DFT results

* Rh (space group Fm-3m, cubic), bromine interstitial defect, at 1 bar Br2, assuming no compound formation: r2SCAN+rVV10 on rescaled r2SCAN geometries (remark: not checked against measurements; the small cell strains the interstitial, raising its energy) log10 of the solubility in Br atoms per host atom (100 °C) -101.4, log10 of the solubility in Br atoms per host atom (400 °C) -58.5, log10 of the solubility in Br atoms per host atom (800 °C) -38.6
* Ru (space group P63/mmc, hexagonal), Br bound to a monovacancy, equilibrated vacancies, P_HBr = P_H2 = 1 bar, provided no compound phase forms: r2SCAN+rVV10 on rescaled r2SCAN geometries (remark: not checked against measurements) log10 of the solubility in Br atoms per host atom (100 °C) -64.5, log10 of the solubility in Br atoms per host atom (400 °C) -37.6, log10 of the solubility in Br atoms per host atom (800 °C) -25.0
* Al2Cu (space group I4/mcm, tetragonal), bromine interstitial defect, at 1 bar Br2, assuming no compound formation: RPBE on rescaled r2SCAN geometries (remark: not checked against measurements; the small cell strains the interstitial, raising its energy) log10 of the solubility in Br atoms per host atom (100 °C) -38.9, log10 of the solubility in Br atoms per host atom (400 °C) -23.8, log10 of the solubility in Br atoms per host atom (800 °C) -16.8
* W (space group Im-3m, cubic), Br bound to a monovacancy, exposed to Br2 gas at 1 bar, equilibrium vacancy population, compound formation suppressed: r2SCAN+rVV10 on rescaled r2SCAN geometries (remark: not checked against measurements) log10 of the solubility in Br atoms per host atom (100 °C) -68.3, log10 of the solubility in Br atoms per host atom (400 °C) -39.5, log10 of the solubility in Br atoms per host atom (800 °C) -26.1